Relaxed structures from a DFT study of Ga on Si's site near the interface of SiO2 on the polar faces of GaN

They can include metastable forms and reference structures, such as a clean host or a free molecule. Learned potentials proposed many of the starting structures, and made any amorphous part.

A periodic cell (Ga159H12N150O146Si65, charge -1), relaxed in HSE06:
532
Lattice="11.0371 11.4701 0 -11.9201 11.4701 0 0.483 -0.349 25.1699" pbc="T T T"
N -9.176 8.861 0.447
N 2.301 8.86 0.445
N -3.022 7.213 0.518
N -3.464 18.69 0.509
N -6.887 11.125 0.616
N 4.588 11.129 0.616
N -2.101 4.193 0.713
N 3.22 5.744 0.726
N 0.115 6.49 0.728
N -6.069 8.021 0.7
N 5.407 8.023 0.698
N -2.54 15.668 0.71
N 2.779 17.215 0.725
N -0.325 17.964 0.725
N -0.77 9.575 0.833
N -5.675 16.363 0.75
N 5.802 16.36 0.752
N -1.211 21.047 0.834
N -1.167 1.201 0.92
N 1.008 3.48 0.86
N -3.76 10.357 0.857
N 7.715 10.363 0.857
N -10.03 11.944 0.858
N 1.446 11.943 0.852
N -1.612 12.67 0.913
N -4.725 13.407 0.908
N 6.752 13.406 0.909
N 0.566 14.95 0.856
N -7.812 14.203 0.974
N 3.666 14.201 0.971
Ga -7.407 9.36 1.225
Ga 4.07 9.36 1.222
Ga -3.469 5.443 1.27
Ga 1.878 7.074 1.27
Ga -1.226 7.747 1.261
Ga -4.282 8.554 1.333
Ga 7.196 8.556 1.328
Ga -10.45 10.102 1.321
Ga 1.028 10.101 1.319
Ga -3.91 16.918 1.263
Ga 1.436 18.545 1.27
Ga -1.669 19.218 1.257
Ga -2.505 2.442 1.446
Ga 2.762 4.006 1.442
Ga -0.359 4.75 1.37
Ga 4.995 6.213 1.375
Ga -5.163 11.593 1.389
Ga 6.312 11.594 1.394
Ga -8.201 12.365 1.36
Ga 3.273 12.365 1.361
Ga -2.946 13.916 1.44
Ga 2.319 15.476 1.439
Ga -0.799 16.223 1.367
Ga 4.553 17.682 1.377
Ga 0.562 1.714 1.506
Ga -2.026 10.9 1.497
Ga 9.452 10.9 1.497
Ga 0.117 13.185 1.5
Ga -6.043 14.669 1.527
Ga 5.433 14.666 1.531
N -1.231 7.785 3.248
N -7.39 9.327 3.225
N 4.087 9.328 3.223
N -1.673 19.256 3.247
N -0.336 4.733 3.326
N -3.424 5.505 3.26
N -6.496 6.266 3.317
N 4.982 6.266 3.315
N 1.894 7.057 3.253
N -4.292 8.544 3.284
N 7.186 8.545 3.281
N -10.459 10.08 3.283
N 1.019 10.08 3.281
N -5.171 11.6 3.349
N -8.244 12.37 3.338
N 3.232 12.371 3.338
N -0.776 16.205 3.323
N -3.864 16.978 3.256
N 1.454 18.527 3.252
N 0.58 1.687 3.425
N 2.763 3.988 3.374
N -2.064 10.856 3.42
N 9.414 10.855 3.42
N 6.306 11.6 3.351
N 0.138 13.158 3.421
N -2.971 13.919 3.392
N 8.506 13.917 3.396
N -6.055 14.672 3.441
N 5.422 14.671 3.443
N 2.322 15.458 3.371
Ga 3.213 5.781 3.949
Ga 0.117 6.533 3.906
Ga -2.975 7.27 3.939
Ga -6.068 8.059 3.925
Ga 5.41 8.059 3.922
Ga -9.133 8.826 3.933
Ga 2.344 8.826 3.931
Ga -0.739 9.551 3.947
Ga 2.77 17.251 3.95
Ga -0.325 18.003 3.905
Ga -3.417 18.74 3.937
Ga -1.18 21.02 3.947
Ga -1.193 1.178 4.026
Ga 0.996 3.484 4
Ga -2.108 4.25 3.966
Ga -5.167 5.007 3.982
Ga -3.846 10.324 3.972
Ga 7.633 10.323 3.971
Ga -6.937 11.089 3.962
Ga 4.539 11.088 3.962
Ga -10.011 11.856 3.968
Ga 1.465 11.857 3.966
Ga -1.635 12.651 4.025
Ga -4.732 13.381 4.01
Ga 6.745 13.38 4.012
Ga -7.839 14.16 4.004
Ga 3.637 14.16 4.005
Ga 0.554 14.954 3.998
Ga -2.549 15.722 3.963
Ga -5.607 16.478 3.979
N 0.995 3.468 5.929
N -2.11 4.251 5.915
N -5.176 5.009 5.927
N 3.226 5.77 5.894
N 0.124 6.528 5.877
N -2.975 7.282 5.9
N -6.055 8.056 5.896
N 5.423 8.056 5.893
N -9.129 8.834 5.893
N 2.347 8.835 5.892
N -0.733 9.563 5.899
N -3.845 10.328 5.925
N 7.634 10.328 5.924
N -6.934 11.095 5.924
N 4.542 11.095 5.924
N -10.026 11.856 5.919
N 1.45 11.857 5.918
N -4.747 13.392 5.944
N 6.731 13.391 5.946
N 0.554 14.939 5.927
N -2.55 15.722 5.912
N -5.617 16.479 5.924
N 2.785 17.239 5.894
N -0.316 17.998 5.876
N -3.416 18.752 5.899
N -1.173 21.032 5.899
N -1.635 12.64 5.97
N 9.844 12.638 5.971
N -7.844 14.17 5.952
N 3.633 14.17 5.953
Ga -0.333 4.737 6.53
Ga 1.903 7.044 6.503
Ga -1.21 7.797 6.536
Ga -2.065 10.825 6.543
Ga 9.414 10.822 6.544
Ga -2.982 13.93 6.537
Ga 8.497 13.927 6.536
Ga -0.774 16.208 6.531
Ga 1.463 18.514 6.504
Ga -1.651 19.266 6.536
Ga 0.595 1.677 6.566
Ga 2.749 4 6.554
Ga -3.427 5.515 6.591
Ga 4.983 6.277 6.569
Ga -4.292 8.553 6.568
Ga 7.186 8.551 6.566
Ga -7.368 9.317 6.573
Ga 4.109 9.315 6.571
Ga 1.013 10.087 6.574
Ga -5.165 11.605 6.566
Ga 6.312 11.603 6.564
Ga -8.27 12.369 6.555
Ga 3.207 12.368 6.554
Ga 0.152 13.15 6.566
Ga -6.063 14.694 6.553
Ga 5.415 14.692 6.554
Ga 2.305 15.471 6.557
Ga -3.868 16.984 6.591
Ga 4.54 17.748 6.57
Ga 0.573 21.556 6.575
N 1.925 7.049 8.429
N 1.487 18.519 8.429
N 0.608 1.669 8.52
N 2.717 4.013 8.492
N -0.339 4.717 8.471
N 4.989 6.274 8.53
N -1.217 7.802 8.488
N -4.281 8.56 8.53
N 7.197 8.558 8.527
N -7.351 9.319 8.545
N 4.125 9.316 8.543
N 1.014 10.096 8.548
N -2.044 10.814 8.49
N 9.436 10.81 8.491
N -5.155 11.612 8.519
N 6.322 11.609 8.518
N -8.277 12.374 8.503
N 3.199 12.373 8.503
N 0.167 13.144 8.52
N -2.999 13.93 8.462
N 8.48 13.925 8.461
N -6.076 14.703 8.497
N 5.403 14.701 8.498
N 2.275 15.484 8.496
N -0.78 16.187 8.472
N 4.548 17.746 8.531
N -1.657 19.27 8.486
N 0.575 21.564 8.549
N -3.446 5.512 8.553
N -3.888 16.98 8.551
Ga 0.156 6.523 8.998
Ga -1.651 12.648 9.009
Ga 9.828 12.643 9.009
Ga -0.283 17.991 9
Ga -2.107 4.222 9.126
Ga 2.331 8.799 9.139
Ga -6.931 11.137 9.123
Ga 4.545 11.133 9.118
Ga -4.757 13.423 9.127
Ga 6.723 13.418 9.124
Ga -7.869 14.201 9.059
Ga 3.607 14.2 9.056
Ga -2.547 15.696 9.133
Ga 1.893 20.268 9.139
Ga 0.975 3.462 9.182
Ga 3.213 5.775 9.169
Ga -2.968 7.287 9.195
Ga -6.016 8.03 9.202
Ga 5.461 8.027 9.199
Ga -0.733 9.548 9.205
Ga -3.804 10.345 9.164
Ga 7.674 10.341 9.159
Ga -10.01 11.867 9.228
Ga 1.463 11.87 9.229
Ga 0.532 14.934 9.194
Ga -5.655 16.457 9.241
Ga 5.823 16.457 9.236
Ga 2.773 17.246 9.174
Ga -3.409 18.755 9.193
Ga -1.171 21.012 9.208
N 0.216 6.522 10.862
N -1.683 12.663 10.879
N 9.796 12.655 10.883
N -7.932 14.234 10.938
N 3.549 14.23 10.937
N -0.216 17.995 10.861
N -2.123 4.206 11.062
N 3.223 5.771 11.088
N 2.372 8.806 11.086
N -3.735 10.374 11.107
N 7.743 10.371 11.103
N -6.942 11.156 11.1
N 4.534 11.151 11.096
N -4.797 13.434 11.069
N 6.685 13.424 11.069
N -2.561 15.684 11.07
N 2.79 17.24 11.094
N 1.937 20.275 11.085
N 0.895 3.432 11.2
N -2.97 7.274 11.169
N -5.991 8.058 11.215
N 5.483 8.056 11.213
N -0.69 9.49 11.24
N 0.455 14.908 11.216
N 5.777 16.426 11.244
N -3.413 18.744 11.159
N -1.126 20.957 11.244
N -9.986 11.88 11.283
N 1.488 11.882 11.279
N -5.704 16.43 11.251
Ga -7.346 9.348 11.467
Ga 4.128 9.343 11.464
Ga -0.377 4.845 11.602
Ga -0.819 16.328 11.621
Ga 0.438 1.574 11.691
Ga -1.132 7.6 11.662
Ga -1.94 10.92 11.672
Ga 9.54 10.907 11.667
Ga -5.116 11.639 11.696
Ga 6.358 11.628 11.691
Ga -8.165 12.527 11.741
Ga 3.308 12.519 11.725
Ga -0.012 13.047 11.713
Ga -2.997 13.89 11.657
Ga 8.482 13.883 11.651
Ga -6.201 14.594 11.727
Ga 5.28 14.588 11.713
Ga -1.575 19.065 11.677
Ga 2.717 4.002 11.776
Ga -3.458 5.453 11.763
Ga 1.892 7.003 11.773
Ga 2.279 15.472 11.782
Ga -3.9 16.928 11.778
Ga 1.454 18.474 11.774
Ga -4.207 8.628 11.883
Ga 7.273 8.62 11.869
Ga 1.092 10.04 11.918
Ga 0.659 21.505 11.922
Ga 4.909 6.272 11.951
Ga 4.477 17.744 11.95
O -1.32 17.582 13.039
O -0.852 6.035 13.056
O -0.959 11.809 13.159
O 10.514 11.799 13.17
O -7.046 13.52 13.194
O 4.459 13.506 13.187
H 2.726 3.938 13.304
H 1.659 6.939 13.283
H 2.334 15.401 13.307
H 1.241 18.406 13.288
O -5.278 11.297 13.427
O 6.2 11.281 13.424
O -3.002 13.426 13.399
O 8.499 13.455 13.411
O -3.294 5.318 13.55
O -3.731 16.801 13.562
O -4.069 8.949 13.671
O 7.427 8.939 13.656
O -9.98 9.767 13.661
O 1.464 9.776 13.662
O 4.752 6.411 13.761
O 4.383 17.878 13.772
Si -1.878 5.575 14.245
Si -2.091 12.408 14.246
Si 9.379 12.395 14.238
Si -2.303 17.042 14.248
Si 7.079 10.344 14.386
Si -4.396 10.369 14.394
O -2.967 11.119 14.722
O 8.493 11.123 14.726
Si -6.976 13.907 14.806
Si 4.552 13.865 14.795
O -1.683 15.679 14.8
O 3.089 8.044 14.921
O -8.311 8.067 14.923
O 5.668 15.06 14.861
O -5.934 15.151 14.868
O -1.364 4.238 14.969
Si -9.08 9.488 14.955
Si 2.357 9.479 14.955
O -7.918 10.627 14.977
O 3.545 10.596 14.974
Si 3.9 6.658 15.112
Si 3.515 18.14 15.11
O 2.808 5.45 15.3
O -1.854 6.81 15.29
O -8.455 14.339 15.302
O 3.129 14.378 15.331
O 2.424 16.941 15.282
O -1.308 13.154 15.426
O -2.272 18.217 15.353
O -0.905 1.673 15.452
O 0.609 14.929 15.492
O 0.957 3.498 15.671
O 6.11 10.21 15.69
O -5.36 10.255 15.701
O 5.002 12.625 15.714
O -6.502 12.673 15.721
Si -0.602 3.194 15.933
Si 2.478 3.994 15.915
Si -0.961 14.691 15.878
Si 2.067 15.476 15.869
O -4.09 5.793 16.037
Si 4.746 11.042 15.97
Si -6.725 11.088 15.982
O -4.595 17.339 16.026
Si 6.348 15.744 16.165
Si -5.126 15.771 16.165
O 1.495 9.571 16.304
O 1.09 21.031 16.302
O -6.666 6.765 16.525
O 4.748 6.784 16.514
Si -2.954 6.903 16.459
Si -3.411 18.363 16.487
O -3.986 14.77 16.583
O -3.305 8.465 16.703
O 8.224 8.491 16.672
O 7.457 14.723 16.727
O -1.014 9.821 16.872
O -1.414 21.339 16.865
O -6.291 15.926 17.302
O 5.174 15.878 17.276
O -1.336 14.925 17.403
O -1.136 3.317 17.474
O 2.611 4.068 17.499
Si -2.48 9.599 17.541
Si 0.46 9.561 17.516
Si 9.035 9.62 17.507
O -7.217 10.806 17.492
O 4.259 10.776 17.486
O 2.117 15.583 17.46
Si 0.055 21.049 17.513
O 8.1 10.929 17.699
Si 5.267 5.946 17.831
O -3.406 10.889 17.763
Si 4.826 17.365 17.839
O -2.363 6.404 17.879
O -2.863 17.901 17.927
Si -2.66 3.16 18.062
Ga -3.015 14.691 18.144
O 0.528 8.131 18.3
O 0.093 19.622 18.297
O -10.565 10.779 18.536
O 0.871 10.761 18.54
O -4.882 6.365 18.693
O 6.54 6.525 18.677
O 8.129 13.247 18.834
Si 2.754 4.838 18.891
O 4.037 5.817 18.875
Si 2.272 16.301 18.875
O 3.6 17.242 18.876
O -2.065 9.124 19.041
O 9.421 9.209 19.032
Si -7.029 11.261 19.035
Si 4.434 11.252 19.022
Si 7.563 11.746 19.004
O -3.122 4.311 19.115
Si -3.348 5.918 19.073
Si -3.898 11.729 19.098
O -3.261 13.16 19.051
Si -3.878 17.464 19.134
O 1.45 5.754 19.178
O -5.499 11.668 19.226
O 5.974 11.703 19.171
O 1.006 17.247 19.208
O -7.914 12.601 19.285
O 3.544 12.585 19.272
O -3.732 15.901 19.32
Si 0.987 7.247 19.581
Si 0.522 18.739 19.59
O 2.932 3.64 19.941
O 2.447 15.078 19.897
O -7.493 10.013 19.996
O 4.005 10.012 20
Si -10.72 11.334 20.057
Si 0.721 11.294 20.067
O 2.256 7.994 20.246
O 1.672 1.393 20.283
O 1.202 12.823 20.295
Si 2.672 13.532 20.265
Si -8.767 13.557 20.277
O 1.788 19.483 20.267
Si -2.045 10.032 20.392
Si 9.46 10.125 20.371
O -3.384 10.902 20.421
O 8.149 11.06 20.355
O -2.882 6.574 20.466
O -0.809 11.068 20.505
O 10.693 11.162 20.47
O -3.42 18.263 20.474
O -0.243 7.048 20.643
O -0.729 18.575 20.626
Si 2.849 9.333 20.928
Si -8.64 9.35 20.937
O 1.653 10.41 21.044
O -9.828 10.44 21.059
Si -1.695 7.3 21.298
Si -2.176 18.871 21.287
O -1.934 8.882 21.506
O -2.357 20.47 21.509
O 3.512 13.654 21.643
O -7.951 13.66 21.666
O 4.898 11.515 22.349
O -6.573 11.513 22.356
O -8.244 8.922 22.464
O 3.233 8.906 22.456
O -1.827 6.714 22.833
Si -7.086 12.954 22.808
Si 4.376 12.956 22.795
O -2.272 18.243 22.813
O -5.746 8.961 23.427
O 5.712 8.968 23.432
O 4.927 4.491 23.512
O 1.123 7.649 23.535
O 4.485 15.966 23.508
O 0.684 19.126 23.532
O -1.694 2.232 23.633
O -0.412 4.586 23.563
O 2.333 5.047 23.574
O -5.881 13.72 23.584
O -2.141 13.712 23.636
O 5.585 13.723 23.564
O -0.859 16.074 23.556
O 1.891 16.523 23.573
O -3.115 4.407 23.652
O -4.504 6.565 23.669
O 6.968 6.571 23.665
O 0.672 12.651 23.748
O -3.552 15.904 23.658
O 1.121 1.186 23.754
O 4.272 6.92 23.821
O -3.152 8.633 23.837
O 8.301 8.643 23.836
Si 2.297 8.697 23.781
Ga -5.874 10.702 23.787
O -1.571 10.652 23.849
Ga 5.598 10.71 23.788
O -4.132 11.222 23.837
O 7.342 11.229 23.828
O 3.835 18.393 23.82
Si 1.856 20.174 23.785
Ga 0.767 5.897 23.936
Si -2.948 7.048 23.946
O -9.816 10.207 23.887
O 1.67 10.203 23.879
O 9.905 10.655 23.86
O 3.245 12.528 23.947
Ga 0.325 17.376 23.93
Si -3.396 18.527 23.934
O -8.222 12.521 23.956
Ga -5.313 15.482 23.958
Ga 6.159 15.477 23.967
Ga -0.622 0.894 24.114
Si -1.686 3.769 24.06
Si 3.781 5.39 24.099
Si -5.739 7.561 24.101
Si 5.734 7.565 24.099
Ga -1.074 12.366 24.103
Si -2.127 15.25 24.055
Si 3.338 16.865 24.098
Si -3.034 10.164 24.258
Si 8.438 10.171 24.259
Si -9.6 11.756 24.269
Si 1.873 11.753 24.263
H 1.5 3.075 25.008
H -0.344 9.346 24.989
H 1.058 14.547 25.004
H -0.783 20.819 24.99
H -4.271 13.024 25.054
H 7.209 13.021 25.055
H -7.25 13.869 25.13
H 4.228 13.866 25.126
